Calculated properties

crystal; symmetry; system; functional; result
GeSi5N8; Pm, No. 6; -3% biaxial strain in the (001) plane; MACE-MPA-0 (machine-learned potential); "energy relative to the unstrained cell 28.18 meV/atom; mean in-plane stress, positive in tension -14.36 GPa"
Ge2SSe; Pmn2_1, No. 31; +3.6% shear strain between [100] and [001]; rVV10; "energy relative to the unstrained cell 3.222 meV/atom; shear stress 1.223 GPa"